* YTaAs [I4/mmm]: HSEsol G_VRH 77.40 GPa, Young's modulus (Voigt–Reuss–Hill average) 195.1 GPa, stiffness matrix element C11 202.3 GPa, stiffness matrix element C12 142.1 GPa, stiffness matrix element C13 71.15 GPa, stiffness matrix element C33 247.8 GPa
* Ca2Zr2PbGeO10 [No. 1]: SevenNet-l3i5 (machine-learned potential) G_VRH 45.43 GPa, Young's modulus (Voigt–Reuss–Hill average) 118.8 GPa, maximum phonon frequency at Γ (simulation cell) 762.2 cm^-1, Hill-averaged Poisson ratio 0.307, longitudinal wave velocity of the polycrystalline aggregate 5.631 km s⁻¹, shear sound speed (polycrystalline) 2.971 km s⁻¹
* HfRuRhIn [No. 216]: SevenNet-0 (machine-learned potential) G_VRH 37.37 GPa, Young's modulus (Voigt–Reuss–Hill average) 105.2 GPa, stiffness matrix element C11 217.0 GPa, stiffness matrix element C12 177.0 GPa, stiffness matrix element C44 56.80 GPa, Hill-averaged Poisson ratio 0.408
* CsYLuF7 [No. 38]: DFT (PBEsol) G_VRH 31.22 GPa, Young's modulus (Voigt–Reuss–Hill average) 80.89 GPa, Hill-averaged Poisson ratio 0.296, longitudinal wave velocity of the polycrystalline aggregate 4.572 km s⁻¹, shear sound speed (polycrystalline) 2.463 km s⁻¹
* Te2AsPSe [No. 12]: rVV10 G_VRH 22.74 GPa, Young's modulus (Voigt–Reuss–Hill average) 56.92 GPa, maximum phonon frequency at Γ (simulation cell) 262.7 cm^-1, Hill-averaged Poisson ratio 0.251
* Ag2HgSnS3Se [No. 8]: DFT (PBEsol) G_VRH 14.79 GPa, Young's modulus (Voigt–Reuss–Hill average) 40.90 GPa, Hill-averaged Poisson ratio 0.383, longitudinal wave velocity of the polycrystalline aggregate 3.614 km s⁻¹, shear sound speed (polycrystalline) 1.574 km s⁻¹, Debye characteristic temperature from elastic data 181.7 K
* CsLiSeO4 [No. 216]: SevenNet-l3i5 (machine-learned potential) G_VRH 13.30 GPa, Young's modulus (Voigt–Reuss–Hill average) 35.03 GPa, stiffness matrix element C11 41.69 GPa, stiffness matrix element C12 27.02 GPa, stiffness matrix element C44 19.79 GPa, Hill-averaged Poisson ratio 0.317
* WMo2Cr [No. 216]: DFT-LDA G_VRH 130.2 GPa, Young's modulus (Voigt–Reuss–Hill average) 341.0 GPa, stiffness matrix element C11 529.1 GPa, stiffness matrix element C12 184.2 GPa, stiffness matrix element C44 107.7 GPa, Hill-averaged Poisson ratio 0.310
* SrMg7O8 [P3m1]: DFT (PBEsol) G_VRH 37.30 GPa, Young's modulus (Voigt–Reuss–Hill average) 100.2 GPa, stiffness matrix element C11 159.8 GPa, stiffness matrix element C12 92.39 GPa, stiffness matrix element C13 83.42 GPa
* VCrPt4 [Pmmm]: SevenNet-l3i5 (machine-learned potential) G_VRH 66.81 GPa, Young's modulus (Voigt–Reuss–Hill average) 183.1 GPa, Hill-averaged Poisson ratio 0.370, longitudinal wave velocity of the polycrystalline aggregate 4.389 km s⁻¹, shear sound speed (polycrystalline) 1.993 km s⁻¹, Debye characteristic temperature from elastic data 274.1 K
* BaAg2TiF8 [P2/m]: PET-MAD-S 1.6 (machine-learned potential) G_VRH 13.28 GPa, Young's modulus (Voigt–Reuss–Hill average) 35.67 GPa, Hill-averaged Poisson ratio 0.343, longitudinal wave velocity of the polycrystalline aggregate 3.389 km s⁻¹, shear sound speed (polycrystalline) 1.657 km s⁻¹, Debye characteristic temperature from elastic data 220.8 K
* TiZn2Si [No. 123]: PET-OMat-S (machine-learned potential) G_VRH 66.67 GPa, Young's modulus (Voigt–Reuss–Hill average) 167.2 GPa, stiffness matrix element C11 199.6 GPa, stiffness matrix element C12 89.59 GPa, stiffness matrix element C13 67.77 GPa, stiffness matrix element C33 175.2 GPa
* Mg5PdGa [No. 123]: PET-MAD-S 1.6 (machine-learned potential) G_VRH 26.99 GPa, Young's modulus (Voigt–Reuss–Hill average) 68.48 GPa, stiffness matrix element C11 89.88 GPa, stiffness matrix element C12 21.53 GPa, stiffness matrix element C13 39.23 GPa, stiffness matrix element C33 65.32 GPa
* GaIn4BAs6 [Cm]: PET-OMat-S+D3(BJ) (machine-learned potential) G_VRH 27.55 GPa, Young's modulus (Voigt–Reuss–Hill average) 71.78 GPa, maximum phonon frequency at Γ (simulation cell) 565.9 cm^-1, Hill-averaged Poisson ratio 0.303, HV (empirical estimate) 4.159 GPa, longitudinal wave velocity of the polycrystalline aggregate 4.197 km s⁻¹
* BeCdHgS3 [No. 8]: PET-OMAD-S+D3(BJ) (machine-learned potential) G_VRH 24.52 GPa, Young's modulus (Voigt–Reuss–Hill average) 66.14 GPa, Hill-averaged Poisson ratio 0.349, longitudinal wave velocity of the polycrystalline aggregate 4.277 km s⁻¹, shear sound speed (polycrystalline) 2.062 km s⁻¹, Debye characteristic temperature from elastic data 253.9 K
* AgCuAl [No. 40]: PET-MAD-S 1.6 (machine-learned potential) G_VRH 42.30 GPa, Young's modulus (Voigt–Reuss–Hill average) 112.2 GPa, Hill-averaged Poisson ratio 0.326, longitudinal wave velocity of the polycrystalline aggregate 4.620 km s⁻¹, shear sound speed (polycrystalline) 2.346 km s⁻¹, Debye characteristic temperature from elastic data 322.6 K